First-principles data

Calculations on Bi2WO6 [#41] (uniaxial [001] strain of -0.8%) with HSE06@PBE yield a calculated smallest direct gap of 3.309 eV.
With r2SCAN meta-GGA, we obtain for SnGeTe2 [#12] (+1.5% biaxial strain in (100), no Poisson relaxation) an avg. NN distance rNN of 2.991 angstrom, a shortest Sn nearest-neighbour distance of 3.017 angstrom and a maximum first-shell bond length around tin of 3.352 angstrom.
Calculations on PbZrO2Se [#123] (lattice parameters set to BaZrO2Se values) with SCAN yield a calculated smallest direct gap of 1.575 eV.
With r2SCAN meta-GGA, we obtain for thortveitite (Sc2Si2O7) a calculated E_gap of 4.9 eV.
Calculations on Sn2ScTaO6 [Fm-3m] (at 10 GPa) with LAK yield a reciprocal of the direction-averaged inverse hole effective mass of 0.425 mₑ.
Calculations on InScN2 [#115] (lattice parameters set to InGaN2 values) with PET-OMAD-S (machine-learned potential) (remark: without LO-TO splitting) yield a highest Γ-point phonon frequency of 677 cm-1.
With DFT (PBE), we obtain for BaSrTbTaO6 [#216] a maximum local spin moment of 5.786 μ_B.
Calculations on IrNiGe [#31] with DFT (PBE) yield a density of states within about 0.4 eV of the Fermi energy of 0.568 states/eV per atom.
Calculations on FeCo2Pd [#99] with DFT (PBE) yield an E_f of 0.0 eV/atom.
Calculations on CaTaO3 [#221] with DFT (PBE) (remark: doubtful: it includes the strain energy of another functional's geometry) yield an E_f of -2.9 eV/atom.
With DFT (PBEsol), we obtain for Mo4InSe8 [F-43m] (-1.5% uniaxial strain along [110]) a mass density of 6.965 g/cm^3, an avg. NN distance rNN of 2.489 angstrom, a shortest In nearest-neighbour distance of 2.528 angstrom and a maximum first-shell bond length around indium of 2.531 angstrom.
With WC, we obtain for a freestanding sheet of GaS (in-plane εxx = εyy = +1.2%) (remark: without LO-TO splitting) a highest Γ-point phonon frequency of 357 cm-1.
Calculations on Hg3S2Se [#156] with MACE-MPA-0+D3(BJ) (machine-learned potential) yield a bulk modulus B of 51 GPa.
With DFT (PBEsol), we obtain for WMoTe4 [#11] (uniaxial [100] strain of +3%) a density of states within about 0.4 eV of the Fermi energy of 0.371 states/eV per atom.
With MACE-MPA-0 (machine-learned potential), we obtain for Mg2ZrO4 [#74] a lowest zone-center optical phonon frequency (negative if imaginary) of 73.27 cm-1.
Calculations on CoNiSi2 [P21] (-3% uniaxial strain along [100], other dimensions held) with DFT (PBEsol) yield a calculated E_gap of 0.0 eV.
With DFT (PBE), we obtain for YGe2 [#191] a Fermi-level density of states of 0.460 states/eV per atom and an average band velocity magnitude at EF of 7.195 10⁵ m/s.
Calculations on Zn6S5Se [#156] (biaxial ε∥ = -2%, (0001) plane) with DFT (PBEsol) yield a reciprocal of the direction-averaged inverse hole effective mass of 0.397 mₑ, an energy difference ΔE with respect to the unstrained lattice of 8.888 meV/atom and a mean in-plane stress σ∥ (positive = tensile) of -3.255 GPa.
With DFT (PBEsol), we obtain for TiTaNbC3 [#164] (under an applied pressure of 4 GPa) a density of states within about 0.4 eV of the Fermi energy of 0.311 states/eV per atom.
Calculations on AgMgGa2Ge2 [#156] with AM05 yield a density of states within about 0.2 eV of the Fermi energy of 0.362 states/eV per atom.
Calculations on RhPtCd4 [#139] with r2SCAN meta-GGA (remark: doubtful: the k-mesh, or the interpolation on it, may be too coarse) yield a density of states within about 0.2 eV of the Fermi energy of 0.337 states/eV per atom.
Calculations on GdAlO3 [#12] with DFT (PBE) yield a mass density of 6.227 g/cm^3, an avg. NN distance rNN of 1.988 angstrom, a lattice parameter a of 11.52 angstrom, a cell parameter along the b axis of 3.211 angstrom, a lattice constant c of 6.896 angstrom and a ∠(a, c) of the conventional cell of 103.8 °. When GdAlO3 (perovskite, Pnma) is measured, the density is 7.4 g/cm³ (theoretical full density).
Calculations on Co2PI [P-6m2] with SCAN (remark: doubtful: it includes the strain energy of another functional's geometry) yield an E_f of 0.2 eV/atom.
Calculations on Sr2Co2O5 [#9] with PBE+U yield an E_f of -2.2 eV/atom.
With HSE06@PBE, we obtain for CdMgSTe [#160] (biaxial ε∥ = +1%, (10-10) plane) a calculated smallest direct gap of 1.327 eV.
Calculations on SnSrHf2O6 [P4/mmm] (at 12 GPa) with HSE06 hybrid DFT yield a calculated E_gap of 4.1 eV.
With DFT (PBEsol), we obtain for AgCuCl2 [R3m] (at 6 GPa) (remark: without LO-TO splitting) a highest Γ-point phonon frequency of 344 cm-1.
Calculations on β-CuCl (biaxial ε∥ = -1%, (0001) plane) with SevenNet-l3i5 (machine-learned potential) yield a lowest zone-center optical phonon frequency (negative if imaginary) of 32.24 cm-1.
Calculations on Bi2RuAlO6 [#123] (under an applied pressure of 8 GPa) with HSEsol yield a maximum local spin moment of 0.705 μ_B.
With DFT (PBE), we obtain for D03 Fe3Si (under an applied pressure of 20 GPa) a net magnetization of 1.1 Bohr magnetons per atom. When Fe3Si (D0_3, Fm-3m) at ambient pressure is measured, the saturation moment per atom is 1.27 μB (6.5 K, bulk, prepared at 800 C).
Calculations on PbCdSnTe3 [#8] (uniaxial [100] strain of +3%) with DFT (PBEsol) yield an energy difference ΔE with respect to the unstrained lattice of 5.990 meV/atom and a uniaxial stress (tension positive) of 1.743 GPa.
Calculations on Cs2BaSnBr5Cl [#38] with PBE+D3 yield a V/N of 42 A^3/atom.